First-principles data

Ag2CdSiSeS3 (Cm) by r2SCAN => volumetric mass density 4.79 g/cm³, E_compound − E_competing phases 25 meV atom⁻¹, cohesive energy per atom 3.39 eV/atom
V14Si5O24 (P-3m1) by r2SCAN => volume 10.0 Å³ per atom
Ca3Hf5C5O3 (R3m) by r2SCAN => E_form -1.73 eV/atom
Ca11CuCo8Ge12O48 (C2) by r²SCAN+U => E_form -2.19 eV/atom
Lu2Bi2In2S9 (lutetium bismuth indium sulfide) (P2_1/m) by r²SCAN+rVV10 => E_form -1.17 eV/atom
Ir(HF2)3 (Im-3) by r²SCAN+rVV10 => magnetic moment 0.00 μB per atom
HfV15B16 (hafnium vanadium boride) (Pmm2), dilute Hf impurity by r2SCAN => dissolution energy of the dopant 0.14 eV, dopant solution enthalpy ΔH_sol at the solid solubility limit 1.20 eV, volume change per dopant atom 7.8 Å³, solute-vacancy binding energy 0.21 eV
Ir3AsP (I4/mmm) by r2SCAN => magnetic moment 0.00 μB per atom
ThSiSeS3 (C2) by HSE06 => theoretical bandgap 2.66 eV
Cs4AsCl3 (P2_1) by HSE06 => theoretical minimum direct energy gap 1.39 eV
ordered AlSb0.5As0.5 (Pmm2), spin polarisation off by r²SCAN+rVV10 => E_form -0.39 eV/atom
Sm6MoO12 (samarium molybdenum oxide) (R-3) by r²SCAN+rVV10, without spin-orbit coupling, averaged at 300 K, over all directions => direction-averaged hole mass 3.37 mₑ
beta-NaFeO2-type MgSiN2(0 1 0) surface by LDA => surface formation energy 2.30 J m-2
Ti11Ta7Sn9C12 (P31m) by r2SCAN => volumetric mass density 8.83 g/cm³, E_compound − E_competing phases 18 meV atom⁻¹, total density of states (TDOS) at EF 0.40 per eV per atom
MgHfO3 (magnesium hafnium oxide) (R3c) by a search for surface states (r²SCAN) (remark: may differ on a face or cut of like energy) => theoretical part of the energy gap Eg taken up by surface states 1.68 eV, theoretical energy by which filled surface states extend into the bandgap 0.84 eV, theoretical extension of empty surface states into the gap from the conduction band edge 0.84 eV
Zn6Ga11Al3Ge6N26 (P3), C_N by r²SCAN, against HSE06's band edges => depth of the donor charge transition level from the CBM 2.61 eV, depth of the impurity acceptor level above the top of the valence band 1.05 eV, ionisation energy of the defect's deepest level with respect to the closer band edge 1.05 eV